Compound; Symmetry; Method; Result
C8H18N4O3; C2/c; r²SCAN+rVV10; "average C Bader charge 0.50 e; average H Bader charge 0.14 e; average O Bader charge -1.17 e; average N Bader charge -0.76 e"
potassium beryllium fluoride (K2BeF4); Pnma; r2SCAN meta-GGA; "average K Bader charge 0.90 e; average Be Bader charge 1.77 e; average F Bader charge -0.89 e"
intermetallic BaMn2Bi2; I4/mmm; r²SCAN+rVV10; "average Ba Bader charge 1.33 e; average Mn Bader charge 0.61 e; average Bi Bader charge -1.28 e"
Cs2BaCdBr6; P21/c; r²SCAN+rVV10; "average Cs Bader charge 0.86 e; average Ba Bader charge 1.54 e; average Cd Bader charge 1.12 e; average Br Bader charge -0.73 e"
lanthanum cobalt boride (LaCo2B6); Immm; r2SCAN meta-GGA; "average La Bader charge 1.55 e; average Co Bader charge 0.29 e; average B Bader charge -0.35 e"
C15 Ni2Sc; -; r2SCAN meta-GGA; "average Sc Bader charge 1.50 e; average Ni Bader charge -0.75 e"
KAg2CuTe2; C2/m; r²SCAN+rVV10; "average K Bader charge 0.80 e; average Ag Bader charge 0.09 e; average Cu Bader charge 0.22 e; average Te Bader charge -0.60 e"
C9H13NO3; P2_1; r²SCAN+rVV10; "average C Bader charge 0.23 e; average H Bader charge 0.22 e; average O Bader charge -1.24 e; average N Bader charge -1.17 e"
intermetallic ScZr2Al; I4/mmm; r2SCAN meta-GGA; "average Sc Bader charge 1.09 e; average Zr Bader charge 0.17 e; average Al Bader charge -1.43 e"
Y3Ir2PdSn3; P-62m; r2SCAN meta-GGA; "average Y Bader charge 1.71 e; average Ir Bader charge -1.85 e; average Pd Bader charge -1.10 e; average Sn Bader charge -0.10 e"
Nd2Na3SbSe6; C2/m; r²SCAN+rVV10; "average Na Bader charge 0.86 e; average Nd Bader charge 1.87 e; average Sb Bader charge 1.09 e; average Se Bader charge -1.23 e"
intermetallic La12ZrCo7; R-3; r2SCAN meta-GGA; "average La Bader charge 0.74 e; average Zr Bader charge 1.09 e; average Co Bader charge -1.42 e"
ScNi4P3; P4/mmm; r2SCAN meta-GGA; "average Sc Bader charge 1.62 e; average Ni Bader charge 0.07 e; average P Bader charge -0.64 e"
Ge5Se6; C2/m; r2SCAN meta-GGA; "average Ge Bader charge 0.76 e; average Se Bader charge -0.63 e"
lanthanum manganese ruthenium arsenide (LaMnRuAs2); I-4m2; r2SCAN meta-GGA; "average La Bader charge 1.52 e; average Mn Bader charge 0.77 e; average Ru Bader charge -0.39 e; average As Bader charge -0.95 e"
C21H24O11; P1; r²SCAN+rVV10; "average C Bader charge 0.53 e; average H Bader charge 0.08 e; average O Bader charge -1.18 e"
K2NaFeO3; Cmme; r²SCAN+U; "average K Bader charge 0.81 e; average Na Bader charge 0.85 e; average Fe Bader charge 1.70 e; average O Bader charge -1.39 e"
freieslebenite (PbAgSbS3); -; r2SCAN meta-GGA; "average Ag Bader charge 0.45 e; average Pb Bader charge 1.10 e; average Sb Bader charge 1.16 e; average S Bader charge -0.90 e"
Ru2HfAl; P4/mmm; r2SCAN meta-GGA; "average Ru Bader charge -1.67 e; average Hf Bader charge 1.60 e; average Al Bader charge 1.73 e"
intermetallic La12AgAl3; P4/mmm; r2SCAN meta-GGA; "average La Bader charge 0.52 e; average Ag Bader charge -1.51 e; average Al Bader charge -1.58 e"
intermetallic LaIrAl; Pnma; r2SCAN meta-GGA; "average La Bader charge 1.33 e; average Ir Bader charge -2.77 e; average Al Bader charge 1.44 e"
intermetallic ZrNbCo; Fmmm; r2SCAN meta-GGA; "average Zr Bader charge 1.04 e; average Nb Bader charge 0.35 e; average Co Bader charge -1.39 e"
AgBF4; Pnma; r2SCAN meta-GGA; "average Ag Bader charge 0.87 e; average B Bader charge 2.52 e; average F Bader charge -0.85 e"
nickel silicide (Ni3Si); I4/mmm; r2SCAN meta-GGA; "average Ni Bader charge -0.14 e; average Si Bader charge 0.42 e"